HSE06+D3 gives triclinic ZrS2I2 (P-1, No. 2) (under biaxial strain of +1% in the (001) plane) an a-axis length of 7.242 Å, a b lattice parameter of 7.258 Å, a lattice parameter c of 8.023 Å, a mass per unit volume of 4.218 g cm⁻³, an average nearest-neighbor distance of 2.515 Å and a shortest Zr–X distance (X in the first shell) of 2.582 Å.

GGA-PBEsol predicts that tetragonal Ni8Zn (I4/mmm, No. 139) (uniaxially strained by +2% along [110]) has an a-axis length of 7.443 Å, a lattice parameter c of 3.462 Å, a mass per unit volume of 9.267 g cm⁻³, an average nearest-neighbor distance of 2.434 Å, a shortest Ni–X distance (X in the first shell) of 2.414 Å and a first-shell Ni bond distance (max.) of 2.517 Å.